compound; space group; system; functional; remark; formation energy [eV]
GaB4P5; Cm; P_B× center (site 4 of 4), 30-atom supercell, referenced to the pure elements; DFT (PBEsol); -; 2.77
ordered Cd0.4Zn0.6S; Cm; Va_Zn× center (site 1 of 3), 30-atom supercell, referenced to the pure elements; PBEsol+D3(BJ); doubtful: it includes the strain energy of another functional's geometry; 4.26
Si7C; C2/m; Va_Si× center (site 1 of 7), Si-rich limit, 32-atom supercell; optB88-vdW; doubtful: it includes the strain energy of another functional's geometry; 1.79
4H-germanium; -; Ge_i× center, 32-atom supercell, referenced to the pure elements; DFT (PBE); doubtful; 2.51